DFT results

When trigonal SbTeCl (space group No. 156) is calculated with r²SCAN, the theoretical minimum vertical gap between the valence and conduction bands is 1.36 eV. We ran GGA-PBE on cubic LiBF$_4$ (space group No. 215) and found that its theoretical minimum vertical gap between the valence and conduction bands is 8.87 eV. When Cu2SnS3 (space group P1) is calculated with HSE06, the theoretical minimum vertical gap between the valence and conduction bands is 0.40 eV. We ran GGA-PBE on Cs5GdO4 (space group C2) and found that its theoretical minimum vertical gap between the valence and conduction bands is 1.44 eV. We ran HSEsol on CsIn2NbSe6 (space group P1) and found that its theoretical minimum vertical gap between the valence and conduction bands is 2.18 eV and its ρ$_{calc}$ is 4.92 g/cm3. When trigonal SrB$_2$O$_3$F$_2$ (space group No. 150) is calculated with HSE06, the theoretical minimum vertical gap between the valence and conduction bands is 9.21 eV, the ρ$_{calc}$ is 4.14 g/cm3 and the ΔE vs. competing phases is 76 meV per atom. When trigonal PtNa$_2$H$_6$ (space group No. 162) is calculated with HSE06, the theoretical minimum vertical gap between the valence and conduction bands is 4.62 eV. When 2H-PbI$_2$ is calculated with HSE06, the theoretical minimum vertical gap between the valence and conduction bands is 2.93 eV. When it is measured, the band gap is 2.32 eV (hexagonal, 298 K). We ran r2SCAN+U on hexagonal MnRaO$_3$ (space group No. 194) and found that its theoretical minimum vertical gap between the valence and conduction bands is 2.81 eV. We ran HSE06 on palmierite-type Ba$_3$P$_2$O$_8$ and found that its theoretical minimum vertical gap between the valence and conduction bands is 7.03 eV. When Cs2HgI4 (space group P21/m) is calculated with GGA-PBE, the theoretical minimum vertical gap between the valence and conduction bands is 2.08 eV. When defect chalcopyrite CdGa2Te4 (space group I-4) is calculated with GGA-PBE, the theoretical minimum vertical gap between the valence and conduction bands is 1.06 eV. When monoclinic RhAlF$_8$ (space group No. 12) is calculated with r²SCAN, the theoretical minimum vertical gap between the valence and conduction bands is 0.72 eV. When NaAu3Se2 (space group C2/m) is calculated with HSE06, the theoretical minimum vertical gap between the valence and conduction bands is 2.70 eV. When orthorhombic VNdO$_2$N (space group No. 33) is calculated with r²SCAN (remark: 4f levels left out), the theoretical minimum vertical gap between the valence and conduction bands is 0.35 eV. When orthorhombic TiMgCs$_2$Se$_4$ (space group No. 70) is calculated with GGA-PBE, the theoretical minimum vertical gap between the valence and conduction bands is 1.80 eV.